Computed values

[PET-OMAD-S+D3(BJ) (machine-learned potential)] B20 CoSi in P213, (001) surface, 4.4 Å film: surface energy σ = 3.05 J/m²
[r²SCAN] rhombohedral InTlLi₅ (112̄0) in R3m, no. 160, 11.4 Å thick layer (remark: doubtful: it includes the strain energy of another functional's geometry): surface energy σ = 0.70 J/m²
[EAM (force field)] tetragonal PdPt (110) in I4₁/amd, no. 141, 7.0 Å thick layer: surface energy σ = 2.20 J/m²
[LDA] orthorhombic ordered PtGe₀.₅Si₀.₅ (100) in Pmn2₁, no. 31, 7.2 Å thick layer: surface energy σ = 1.66 J/m²
[GGA-PBE] La3Mg in Pm-3m, (111) surface, 14.5 Å film (remark: doubtful: it includes the strain energy of another functional's geometry): surface energy σ = 0.74 J/m²
[GGA-PBEsol] trigonal SnSi₄C₃Ge₂ (112̄0) in P3m1, no. 156, 3.5 Å thick layer: surface energy σ = 0.63 J/m²
[LAK] CdTe (110), 7.0 Å thick layer (remark: doubtful: it includes the strain energy of another functional's geometry): surface energy σ = 0.31 J/m²
[r²SCAN+rVV10] NbSiC2 in P63mc, (10-10) surface, 11.0 Å film (remark: doubtful: it includes the strain energy of another functional's geometry): surface energy σ = 1.78 J/m²
[r²SCAN] rhombohedral AgLi₃PCl (112̄0) in R3m, no. 160, 14.2 Å thick layer (remark: doubtful: it includes the strain energy of another functional's geometry): surface energy σ = -0.58 J/m²
[PET-OMat-S (machine-learned potential)] cubic YB₆ (111) in Pm3̄m, no. 221, 4.7 Å thick layer: surface energy σ = 1.49 J/m²
[GGA-PBEsol] Li4NH in I41/a, (001) surface, 12.3 Å film: surface energy σ = 0.88 J/m²
[GGA-PBE] dhcp Co in P63/mmc, (0001) surface, 6.0 Å film (remark: doubtful: it includes the strain energy of another functional's geometry): surface energy σ = 2.15 J/m² [observed: Co (Fm-3m): mean surface energy 1.95 J/m² (solid-vapour, near melting point)]
[LDA] rhombohedral FeNi (101̄0) in R3̄m, no. 166, 5.7 Å thick layer (remark: doubtful: it includes the strain energy of another functional's geometry): surface energy σ = 3.21 J/m²
[MACE-MPA-0 (machine-learned potential)] tetragonal HfSiTe (100) in P4/nmm, no. 129, 3.7 Å thick layer: surface energy σ = 1.10 J/m²
[CHGNet 0.3.0 (machine-learned potential)] layered hexagonal AlN (101̄0) in P6₃/mmc, no. 194, 8.6 Å thick layer: surface energy σ = 1.37 J/m²
[vdW-DF-cx] tetragonal WHfO₄ (100) in I4̄m2, no. 119, 6.0 Å thick layer (remark: doubtful: it includes the strain energy of another functional's geometry): surface energy σ = 1.49 J/m²
[PET-OMat-S (machine-learned potential)] tetragonal ordered TiGa₀.₅Al₀.₅ (110) in P4/mmm, no. 123, 4.0 Å thick layer: surface energy σ = 1.44 J/m²
[GGA-PBEsol] monoclinic V₂MgO₆ (110) in C2/m, no. 12, 13.0 Å thick layer: surface energy σ = 0.61 J/m²
[SevenNet-0 (machine-learned potential)] orthorhombic Cu₂GeTe₃ (100) in Imm2, no. 44, 6.4 Å thick layer: surface energy σ = 0.20 J/m²
[PET-OMat-S (machine-learned potential)] ScNiSi in Pnma, (010) surface, 8.0 Å film: surface energy σ = 1.76 J/m²
[revPBE] Ni2Si in Pnma, (100) surface, 4.9 Å film (remark: doubtful: it includes the strain energy of another functional's geometry): surface energy σ = 1.87 J/m²
[rev-vdW-DF2] tetragonal CoMnCaP₂ (100) in I4̄m2, no. 119, 5.7 Å thick layer (remark: doubtful: it includes the strain energy of another functional's geometry): surface energy σ = 2.03 J/m²
[GGA-PBE] orthorhombic PdSi (001), 12.2 Å thick layer (remark: doubtful: it includes the strain energy of another functional's geometry): surface energy σ = 1.60 J/m²
[revPBE] NaNbO2 in P63/mmc, (11-20) surface, 4.5 Å film (remark: doubtful: it includes the strain energy of another functional's geometry): surface energy σ = 1.63 J/m²
[GGA-PBEsol] monoclinic NbYO₄ (100) in P2₁, no. 4, 5.1 Å thick layer: surface energy σ = 0.98 J/m²
[PET-OMAD-S (machine-learned potential)] orthorhombic Ta₂ZrC₃ (001) in Immm, no. 71, 19.3 Å thick layer: surface energy σ = 4.09 J/m²
[BLYP] TiVO4 in Cmmm, (010) surface, 6.5 Å film (remark: doubtful: it includes the strain energy of another functional's geometry): surface energy σ = 0.12 J/m²
[MACE-MPA-0+D3(BJ) (machine-learned potential)] KLaTi2O6 in I-42m, (100) surface, 5.5 Å film: surface energy σ = 1.08 J/m²
[PBE+U] orthorhombic TiO₂ (010) in Pnma, no. 62, 3.8 Å thick layer: surface energy σ = 0.40 J/m² [observed: TiO2 (rutile, P42/mnm): mean surface energy 2.2 J/m² (calorimetry)]
[GGA-PBEsol] TaNbAsP in Imm2, (010) surface, 3.4 Å film (remark: doubtful: it includes the strain energy of another functional's geometry): surface energy σ = 2.07 J/m²
[GGA-PBEsol] alpha-CsCl (110), 11.5 Å thick layer: surface energy σ = 0.17 J/m²
[optB88-vdW] MgZnO2 in Pmc21, (010) surface, 22.4 Å film (remark: doubtful: it includes the strain energy of another functional's geometry): surface energy σ = 1.65 J/m²